Calculated properties

HSE06 predicts that a (001) slab of IrSnSe [P2_1/c] (8.9 Å thin film) has a calculated band gap of 0.00 eV. HSE06 gives the (110) surface of W5RuIr4 [P4/mmm] (7.8 Å film) a work function of 4.85 eV. MS0 gives ordered AgIn0.5Ga0.5Se0.5Te1.5 [P1] a mean electron mass of 0.05 m_e. r2SCAN predicts that the (110) surface of BaCaZn [P4/mmm] (5.5 Å film) (remark: doubtful) has a density of states within about 0.2 eV of the Fermi level of 1.059 states/eV per atom. r2SCAN gives TiIrZn2 [F-43m] a lattice constant a of 6.111 Å, a density of 10.79 g/cm³, a mean distance to the nearest neighbour of 2.646 Å and a shortest distance between two atoms of 2.646 Å. PBEsol gives TaW4Mo [P2_1/m] an elastic Debye temperature of 373.7 K. HSE06 gives a neutral Sn vacancy defect in Hf6MnSn2 [P-62m] (27-atom supercell, elemental reference states) (remark: doubtful: it includes the strain energy of another functional's geometry) a defect formation energy of 3.64 eV. r2SCAN gives Pt5PdCu6 [P2/m] a density of states within about 0.4 eV of the Fermi level of 0.934 states/eV per atom. PBEsol predicts that a (100) slab of ordered Na0.8Li0.2I [Immm] (6.7 Å thin film) has an electron affinity of 2.40 eV. PET-OMAD-S (machine-learned potential) gives a neutral B vacancy defect in Pd6B [C2/c] (B-rich environment, 42 atoms per supercell) a defect formation energy of 1.69 eV. PBEsol predicts that BaInP [P4/nmm] has a volume of 31.7 Å³/atom. GAM gives β-RbCrCl3 (remark: not the ground state; doubtful: it includes the strain energy of another functional's geometry) an energy of formation of -1.46 eV/atom. PBEsol+DMFT gives layered LiMoO2 [R-3m] a largest lasting moment of a d shell in the paramagnet of 0.122 μB, a largest instantaneous moment of a d shell of 1.622 μB and a mass enhancement of the quasiparticles of 1.162. PBEsol predicts that a (010) slab of Y6AsSe5 [C2/m] (6.0 Å thin film) (remark: doubtful) has a density of states within about 0.2 eV of the Fermi level of 0.483 states/eV per atom. HSE06 predicts that Ir incorporated on the Pt sublattice (next to 8 Cu and 4 Mo) in Mo3Pt2Cu3 [P-4m2] (on 1 of 8 sublattice sites) has a density of states within about 0.4 eV of the Fermi level of 0.437 states/eV per atom. HSE06 gives a (11-20) slab of BaPtZn [P6_3/mmc] (4.4 Å thin film) (remark: doubtful) a density of states within about 0.2 eV of the Fermi level of 0.451 states/eV per atom. HSE06 gives Pd incorporated on the Pt sublattice (site 2 of 3) in Ti4CoPt3Si4 [Pm] (on 1 of 6 sublattice sites) a density of states within about 0.4 eV of the Fermi level of 0.346 states/eV per atom. r2SCAN predicts that Pb incorporated on the Ga sublattice (site 3 of 7) in Ga7P2As4Sb [R3m] (on 1 of 21 sublattice sites) has a lattice constant a of 4.028 Å, a lattice constant c of 69.68 Å, a mean distance from the doped site to its 4 nearest neighbours of 2.788 Å and a change in volume per atom of 2.126 %. PBEsol gives Mg incorporated on the In sublattice in Pd2InSb [P-6m2] (on 1 of 8 sublattice sites) (remark: doubtful) a substitution energy of -0.05 eV. PBEsol gives a (001) slab of yttrium indate [Pnma] (10.9 Å thin film) (remark: doubtful: the cell isn't fully relaxed) an electron affinity of 3.71 eV. HSE06 predicts that a (11-20) slab of RbZnP [P-6m2] (8.1 Å thin film) has a calculated band gap of 1.89 eV. r2SCAN predicts that a (100) slab of Sr2ZnNAs [P2_1/m] (13.0 Å thin film) has an electron affinity of 1.44 eV. r2SCAN predicts that Si incorporated on the Ge sublattice (site 1 of 3) in Rh5Ge7 [I4mm] (on 1 of 21 sublattice sites) has a lattice constant a of 8.011 Å, a lattice constant c of 6.033 Å, a mean distance from the doped site to its 5 nearest neighbours of 2.464 Å and a change in volume per atom of -0.405 %. PBEsol gives a (101) slab of Ta4CoSi [P4/mcc] (3.9 Å thin film) a work function of 4.33 eV.